Computed values

Ba7 Ca2 Mn3 O20 V2 [R-3m, no. 166] was studied in r²SCAN+U, where its average QTAIM atomic volume of Ba equals 23.4 Å3, its average QTAIM atomic volume of Ca equals 11.1 Å3, its average QTAIM atomic volume of Mn equals 6.6 Å3, its average QTAIM atomic volume of V equals 7.4 Å3 and its average QTAIM atomic volume of O equals 14.3 Å3.